Computed values

formula & space group & system & functional & remark & result \\
\hline
In2AsSb & I-42d & S substituting for As, 1 in 8 & DFT-LDA & doubtful: it includes the strain energy of another functional's geometry & substitution energy E$_{sub}$ -0.19 eV \\
RbICl & P-1 & (100) surface, 18.3 Å film & HSE06 hybrid DFT & - & theoretical bandgap 2.95 eV \\
β-Cu$_{3}$Ti & - & - & DFT-LDA & - & theoretical bandgap 0.00 eV \\
Ti4TaRu & C2/m & (010) surface, 6.7 Å film & optB88-vdW & - & E$_{vac}$ − E$_{F}$ 4.10 eV \\
trigonal Ga$_{2}$GeO$_{6}$Si & No. 157 & - & M05 & - & theoretical bandgap 5.59 eV \\
A15 IrMo$_{3}$ & - & - & r2SCAN meta-GGA & - & average DOS within approximately ±0.4 eV of the Fermi level 1.009 states/eV per atom \\
trigonal As$_{2}$In$_{3}$Sb & No. 164 & - & r2SCAN meta-GGA & - & average DOS within approximately ±0.4 eV of the Fermi level 0.453 states/eV per atom \\
tetragonal YZn$_{2}$Zr & No. 123 & - & r2SCAN+SOC & - & theoretical bandgap 0.00 eV \\